Computed values

When Ca2GaAlO5 [Ima2, No. 46] is calculated with r²SCAN, of the electrons alone, at long wavelengths, the birefringence is 0.026 and the refractive index is 1.843.
When Ca2Y2Sc2ZrTiO12 [Pc, No. 7] is calculated with r²SCAN, of the electrons alone, at long wavelengths, the birefringence is 0.040 and the refractive index is 2.125.
When TeSeO4 [C2, No. 5] is calculated with HSE06, of the electrons alone, at long wavelengths, the birefringence is 0.497 and the refractive index is 2.034.
We ran r²SCAN, of the electrons alone, at long wavelengths on Hg3BeS4 [I-42m, No. 121] and found that its birefringence is 0.052 and its refractive index is 2.815.